Calculated properties

| crystal | system | method | result |
|---|---|---|---|
| aqueous C5H10NO2S⁻ | singlet; ligand, in any protonation state: L-methioninate | ωB97M-V/SMD//B3LYP-D4 with no outer waters | partial charge on the most negative donor atom from intrinsic atomic orbital analysis -0.79 e; IAO charge on the most positive H 0.291 e |
| aqueous-phase C6H8O7 | singlet, protonated at alcohol O and carboxyl O ×3; ligand, in any protonation state: citrate | ωB97M-V/SMD//B3LYP-D4 with no outer waters | partial charge on the most negative donor atom from intrinsic atomic orbital analysis -0.63 e; IAO charge on the most positive H 0.437 e |
| aqueous-phase HNCS | singlet, protonated at N; ligand, in any protonation state: thiocyanate | ωB97M-V/SMD//B3LYP-D4 with no outer waters | partial charge on the most negative donor atom from intrinsic atomic orbital analysis -0.50 e; IAO charge on the most positive H 0.388 e |
| C6H6NO2⁺ in aqueous solution | singlet, protonated at carboxyl O and ring N; ligand, in any protonation state: picolinate | ωB97M-V/SMD//B3LYP-D4 with no outer waters | partial charge on the most negative donor atom from intrinsic atomic orbital analysis -0.56 e; IAO charge on the most positive H 0.447 e |
| C2H3O2⁻(aq) | singlet; ligand, in any protonation state: acetate | ωB97M-V/SMD//B3LYP-D4 with no outer waters | partial charge on the most negative donor atom from intrinsic atomic orbital analysis -0.80 e |
| aqueous CO3²⁻ ion | singlet; ligand, in any protonation state: carbonate | ωB97M-V/SMD//B3LYP-D4 with no outer waters | partial charge on the most negative donor atom from intrinsic atomic orbital analysis -0.93 e |
| aqueous-phase C7H6N2 | singlet, protonated at ring N; ligand, in any protonation state: benzimidazole | ωB97M-V/SMD//B3LYP-D4 with no outer waters | partial charge on the most negative donor atom from intrinsic atomic orbital analysis -0.49 e; IAO charge on the most positive H 0.364 e |
| aqueous CH4N5⁺ | singlet, protonated at ring N ×2; ligand, in any protonation state: 5-aminotetrazolate | ωB97M-V/SMD//B3LYP-D4 with no outer waters | partial charge on the most negative donor atom from intrinsic atomic orbital analysis -0.23 e; IAO charge on the most positive H 0.407 e |
| aqueous C5H2F6O2 | singlet, closed by a hydrogen bond from an acidic OH to another of its oxygens, protonated at carbonyl O; ligand, in any protonation state: hexafluoroacetylacetonate | ωB97M-V/SMD//B3LYP-D4 with no outer waters | partial charge on the most negative donor atom from intrinsic atomic orbital analysis -0.49 e; IAO charge on the most positive H 0.419 e |
| aqueous-phase C4H6O5 | singlet, protonated at alcohol O and carboxyl O ×2; ligand, in any protonation state: L-malate | ωB97M-V/SMD//B3LYP-D4 with no outer waters | partial charge on the most negative donor atom from intrinsic atomic orbital analysis -0.63 e; IAO charge on the most positive H 0.433 e |
| C2H4N3⁺ in aqueous solution | singlet, protonated at ring N ×2; ligand, in any protonation state: 1,2,3-triazole | ωB97M-V/SMD//B3LYP-D4 with no outer waters | partial charge on the most negative donor atom from intrinsic atomic orbital analysis -0.12 e; IAO charge on the most positive H 0.411 e |
| aqueous-phase C4H6O4 | singlet, protonated at carboxyl O ×2; ligand, in any protonation state: succinate | ωB97M-V/SMD//B3LYP-D4 with no outer waters | partial charge on the most negative donor atom from intrinsic atomic orbital analysis -0.60 e; IAO charge on the most positive H 0.429 e |
| NO3⁻(aq) | singlet; ligand, in any protonation state: nitrate | ωB97M-V/SMD//B3LYP-D4 with no outer waters | partial charge on the most negative donor atom from intrinsic atomic orbital analysis -0.60 e |
| aqueous-phase C2H4O3 | singlet, protonated at alcohol O and carboxyl O; ligand, in any protonation state: glycolate | ωB97M-V/SMD//B3LYP-D4 with no outer waters | partial charge on the most negative donor atom from intrinsic atomic orbital analysis -0.62 e; IAO charge on the most positive H 0.424 e |
| C2H6NO⁻(aq) | singlet; ligand, in any protonation state: ethanolamine | ωB97M-V/SMD//B3LYP-D4 with no outer waters | partial charge on the most negative donor atom from intrinsic atomic orbital analysis -1.07 e; IAO charge on the most positive H 0.285 e |
| aqueous C4H16N3³⁺ | singlet, protonated at amine N ×3; ligand, in any protonation state: diethylenetriamine | ωB97M-V/SMD//B3LYP-D4 with no outer waters | partial charge on the most negative donor atom from intrinsic atomic orbital analysis -0.46 e; IAO charge on the most positive H 0.401 e |
| aqueous C5H9NO4 | singlet, protonated at amine N and carboxyl O; ligand, in any protonation state: L-glutamate | ωB97M-V/SMD//B3LYP-D4 with no outer waters | partial charge on the most negative donor atom from intrinsic atomic orbital analysis -0.75 e; IAO charge on the most positive H 0.432 e |
| aqueous-phase C6H9N3O2 | singlet, protonated at amine N and ring N; ligand, in any protonation state: L-histidinate | ωB97M-V/SMD//B3LYP-D4 with no outer waters | partial charge on the most negative donor atom from intrinsic atomic orbital analysis -0.76 e; IAO charge on the most positive H 0.378 e |
| aqueous-phase C2H7NO | singlet, protonated at alcohol O; ligand, in any protonation state: ethanolamine | ωB97M-V/SMD//B3LYP-D4 with no outer waters | partial charge on the most negative donor atom from intrinsic atomic orbital analysis -0.72 e; IAO charge on the most positive H 0.397 e |
| aqueous C7H4O3²⁻ | singlet; ligand, in any protonation state: salicylate | ωB97M-V/SMD//B3LYP-D4 with no outer waters | partial charge on the most negative donor atom from intrinsic atomic orbital analysis -0.87 e |
| C2HO4⁻(aq) | singlet, protonated at carboxyl O; ligand, in any protonation state: oxalate | ωB97M-V/SMD//B3LYP-D4 with no outer waters | partial charge on the most negative donor atom from intrinsic atomic orbital analysis -0.72 e; IAO charge on the most positive H 0.426 e |
| aqueous C6H6O7²⁻ ion | singlet, closed by a hydrogen bond from an acidic OH to another of its oxygens, protonated at alcohol O and carboxyl O; ligand, in any protonation state: citrate | ωB97M-V/SMD//B3LYP-D4 with no outer waters | partial charge on the most negative donor atom from intrinsic atomic orbital analysis -0.75 e; IAO charge on the most positive H 0.376 e |
| C4H3O4⁻(aq) | singlet, protonated at carboxyl O; ligand, in any protonation state: maleate | ωB97M-V/SMD//B3LYP-D4 with no outer waters | partial charge on the most negative donor atom from intrinsic atomic orbital analysis -0.76 e; IAO charge on the most positive H 0.428 e |
| aqueous-phase H2SO3 | singlet, protonated at O ×2; ligand, in any protonation state: sulfite | ωB97M-V/SMD//B3LYP-D4 with no outer waters | partial charge on the most negative donor atom from intrinsic atomic orbital analysis -0.97 e; IAO charge on the most positive H 0.414 e |
| C2H3O2S⁻(aq) | singlet, protonated at thiol S; ligand, in any protonation state: thioglycolate | ωB97M-V/SMD//B3LYP-D4 with no outer waters | partial charge on the most negative donor atom from intrinsic atomic orbital analysis -0.78 e; IAO charge on the most positive H 0.092 e |
| aqueous C2H2O3²⁻ ion | singlet; ligand, in any protonation state: glycolate | ωB97M-V/SMD//B3LYP-D4 with no outer waters | partial charge on the most negative donor atom from intrinsic atomic orbital analysis -1.06 e |
| C2H2N3⁻(aq) | singlet; ligand, in any protonation state: 1,2,4-triazole | ωB97M-V/SMD//B3LYP-D4 with no outer waters | partial charge on the most negative donor atom from intrinsic atomic orbital analysis -0.59 e |
| aqueous C4H4O4 | singlet, protonated at carboxyl O ×2; ligand, in any protonation state: maleate | ωB97M-V/SMD//B3LYP-D4 with no outer waters | partial charge on the most negative donor atom from intrinsic atomic orbital analysis -0.59 e; IAO charge on the most positive H 0.434 e |
| NCS⁻(aq) | singlet; ligand, in any protonation state: thiocyanate | ωB97M-V/SMD//B3LYP-D4 with no outer waters | partial charge on the most negative donor atom from intrinsic atomic orbital analysis -0.61 e |
| C2H6NO2⁺ in aqueous solution | singlet, protonated at O on N, amide N and carbonyl O; ligand, in any protonation state: acetohydroxamate | ωB97M-V/SMD//B3LYP-D4 with no outer waters | partial charge on the most negative donor atom from intrinsic atomic orbital analysis -0.46 e; IAO charge on the most positive H 0.451 e |
| aqueous C5H7NO4²⁻ ion | singlet; ligand, in any protonation state: L-glutamate | ωB97M-V/SMD//B3LYP-D4 with no outer waters | partial charge on the most negative donor atom from intrinsic atomic orbital analysis -0.79 e; IAO charge on the most positive H 0.292 e |
| aqueous C3H5NO3²⁻ ion | singlet; ligand, in any protonation state: L-serinate | ωB97M-V/SMD//B3LYP-D4 with no outer waters | partial charge on the most negative donor atom from intrinsic atomic orbital analysis -1.05 e; IAO charge on the most positive H 0.283 e |